First-principles data

| formula | system | functional | remark | result |
|---|---|---|---|---|
| bixbyite Y₂O₃ | Y-site Si, on Y bonded to 6 O at 2.28 Å on average, magnetization 1 μB per cell at charge 0 and 0 μB per cell at charge -1, not the lowest-energy form at charge -1 | HISS | one charge is never the lowest (negative U); the host itself traps this carrier about as well; this method missed its lab check | (0/1-) acceptor level above the valence band 6.33 eV; (0/1-) acceptor level below the conduction band 0.09 eV |
| adsorbed chlorine atom on freestanding single-layer MoS₂ (2H phase) under a biaxial tensile strain of 4% | - | HSE06 | such values missed their lab check | (1+/0) donor level above the valence band 0.44 eV; (1+/0) donor level below the conduction band 0.85 eV; CTL (+1/0) w.r.t. vacuum -5.71 eV |